Calculated properties

| crystal | system | functional | remark | result |
|---|---|---|---|---|
| atomic S on the Rh(211) stepped surface | 1.4 S atoms/nm², most stable site | rev-vdW-DF2 | - | height of S above the clean surface's top atoms 0.49 Å; distance from S to the nearest Rh 2.36 Å; Bader charge of S -0.30 e |
| subsurface S interstitial in Si-terminated RhSi(011) with the MnP structure | axes b < a < c, 1.3 S atoms/nm², most stable site 2.15 to 4.3 Å deep | rev-vdW-DF2 | a whole plane shifted sideways, so it may depend on the slab's size | height of S above the clean surface's top atoms -4.12 Å; distance from S to the nearest Si 2.09 Å; distance from S to the nearest Rh 2.21 Å; Bader charge of S -0.67 e |